Simulation summary

| crystal | space group | case | method | remark | result |
|---|---|---|---|---|---|
| Sr2Ir3Rh | No. 166 | neutral Ir vacancy, 24-atom supercell | DFT-LDA | - | electronic density of states near the Fermi level (within about 0.4 eV) 1.071 states/eV per atom |
| TiCuAl2 | No. 8 | Ta incorporated on the Ti sublattice, substituted fraction x = 1/9 | GGA-PBEsol | - | electronic density of states near the Fermi level (within about 0.4 eV) 0.622 states/eV per atom |
| Mg3Au2Zn2 | No. 65 | neutral Au vacancy, 28-atom supercell | HSE | - | electronic density of states near the Fermi level (within about 0.4 eV) 0.248 states/eV per atom |
| Ni4AuIn | No. 216 | neutral Ni vacancy, 24-atom supercell | GGA-PBEsol | - | electronic density of states near the Fermi level (within about 0.4 eV) 1.068 states/eV per atom; max. atomic spin moment ms 0.227 μB |
| Rh3Bi2S2 | No. 199 | Se incorporated on the S sublattice, substituted fraction x = 1/8 | GGA-PBEsol | - | electronic density of states near the Fermi level (within about 0.4 eV) 0.499 states/eV per atom |
| In2AlF6 | C2/m | O substituting for F (2-fold site), 4.17% O | GGA-PBEsol | - | electronic density of states near the Fermi level (within about 0.4 eV) 0.027 states/eV per atom |
| TiBiAl2O6 | No. 146 | neutral Ti vacancy, 40-atom supercell | r2SCAN+D3(BJ) | - | electronic density of states near the Fermi level (within about 0.4 eV) 0.000 states/eV per atom; total spin magnetic moment of the cell 0.000 μB; max. atomic spin moment ms 0.000 μB |
| MoGeSi | P4/mmm | W substituting for Mo (next to 8 Ge and 2 Si), 1 in 8 | r²SCAN | - | electronic density of states near the Fermi level (within about 0.4 eV) 0.153 states/eV per atom |
| B2 TiRu | No. 221 | As incorporated on the Ru sublattice, substituted fraction x = 1/16 | GGA-PBEsol | - | electronic density of states near the Fermi level (within about 0.4 eV) 0.442 states/eV per atom |
| B2 ScAl | Pm-3m | - | rSCAN | - | electronic density of states near the Fermi level (within about 0.4 eV) 0.466 states/eV per atom |
| HfRhSi | No. 62 | - | HSE03 | - | electronic density of states near the Fermi level (within about 0.4 eV) 0.523 states/eV per atom |
| HfPdZn4 | No. 123 | - | HSE03 | - | electronic density of states near the Fermi level (within about 0.4 eV) 0.400 states/eV per atom |
| AgGa3Al | No. 186 | neutral Ga vacancy (next to 3 Ag and 9 Ga), 40-atom supercell | r2SCAN+D4 | - | electronic density of states near the Fermi level (within about 0.4 eV) 0.326 states/eV per atom |
| HfNb3WC5 | R3m | - | OFR2 | - | electronic density of states near the Fermi level (within about 0.4 eV) 0.334 states/eV per atom |
| BaCu2O3 | No. 65 | - | r2SCAN+D4 | - | electronic density of states near the Fermi level (within about 0.4 eV) 0.300 states/eV per atom |
| HfCoSi | P4/nmm | Ni substituting for Co, 1 in 8 | DFT-LDA | - | electronic density of states near the Fermi level (within about 0.4 eV) 0.700 states/eV per atom |
| MnFe2CoNi8 | No. 123 | neutral Fe vacancy, 48-atom supercell | GGA-PBEsol | - | electronic density of states near the Fermi level (within about 0.4 eV) 1.007 states/eV per atom; spin polarisation of the electronic states near the Fermi level -19.80 %; total spin magnetic moment of the cell 55.4 μB; max. atomic spin moment ms 2.898 μB |
| PtAu3Ag4 | No. 2 | neutral Pt vacancy, 32-atom supercell | r²SCAN | - | electronic density of states near the Fermi level (within about 0.4 eV) 0.304 states/eV per atom |
| Sn2AsTe | No. 164 | neutral Sn on the As site (site 1 of 2), 36-atom supercell | GGA-PBEsol | - | electronic density of states near the Fermi level (within about 0.4 eV) 0.421 states/eV per atom |
| Ni6ZnGa8 | No. 148 | - | HSE | - | electronic density of states near the Fermi level (within about 0.4 eV) 0.230 states/eV per atom |
| TaMo2Se2Te4 | No. 156 | - | rev-vdW-DF2 | - | electronic density of states near the Fermi level (within about 0.4 eV) 0.505 states/eV per atom |
| Ni7Zn3 | No. 12 | Al incorporated on the Ni sublattice (site 2 of 4), dopant: Al, 7.14% | HSE03 | - | electronic density of states near the Fermi level (within about 0.4 eV) 0.303 states/eV per atom; spin polarisation of the electronic states near the Fermi level -16.91 %; total spin magnetic moment of the cell 5.205 μB; max. atomic spin moment ms 0.838 μB |
| Fe6AlSn | P4/mmm | neutral Sn vacancy, 32-atom cell | GGA-PBEsol | - | electronic density of states near the Fermi level (within about 0.4 eV) 0.870 states/eV per atom; spin polarisation of the electronic states near the Fermi level -28.24 %; total spin magnetic moment of the cell 50.34 μB; max. atomic spin moment ms 2.461 μB |
| Sc2SnS4 | No. 123 | N incorporated on the S sublattice (next to 4 Sc and 2 Sn), dopant: N, 6.25% | r2SCAN+rVV10 | - | electronic density of states near the Fermi level (within about 0.4 eV) 0.265 states/eV per atom |
| MgSn2 | No. 155 | Mn incorporated on the Mg sublattice, substituted fraction x = 1/8 | BEEF-vdW | doubtful | electronic density of states near the Fermi level (within about 0.4 eV) 0.477 states/eV per atom |
| Zr5Te4 | No. 87 | Mn incorporated on the Zr sublattice (12-fold site), substituted fraction x = 1/15 | HSE | - | electronic density of states near the Fermi level (within about 0.4 eV) 0.474 states/eV per atom; spin polarisation of the electronic states near the Fermi level -5.83 %; total spin magnetic moment of the cell 3.31 μB; max. atomic spin moment ms 4.369 μB |
| InGa4Bi | No. 216 | Tl incorporated on the Ga sublattice, dopant: Tl, 25% | rev-vdW-DF2 | - | electronic density of states near the Fermi level (within about 0.4 eV) 0.477 states/eV per atom |
| Nb2C | Pnma | - | GGA-PBEsol | - | electronic density of states near the Fermi level (within about 0.4 eV) 0.489 states/eV per atom |
| Ca2Ni4ZnP3 | P-4m2 | neutral P-on-Ni antisite (site 1 of 3), 30-atom cell | r²SCAN | - | electronic density of states near the Fermi level (within about 0.4 eV) 0.431 states/eV per atom |
| Sr2CaNbO6 | No. 14 | neutral Nb vacancy, 40-atom supercell | BEEF-vdW | - | electronic density of states near the Fermi level (within about 0.4 eV) 0.251 states/eV per atom |
| Fe4CoPd2Ni | No. 123 | neutral Co vacancy, 32-atom supercell | r²SCAN | - | electronic density of states near the Fermi level (within about 0.4 eV) 0.683 states/eV per atom; spin polarisation of the electronic states near the Fermi level -63.16 %; total spin magnetic moment of the cell 59.57 μB; max. atomic spin moment ms 3.159 μB |
| Y6PAs5 | No. 12 | Ba incorporated on the Y sublattice (site 1 of 2), substituted fraction x = 1/18 | GGA-PBEsol | - | electronic density of states near the Fermi level (within about 0.4 eV) 0.199 states/eV per atom |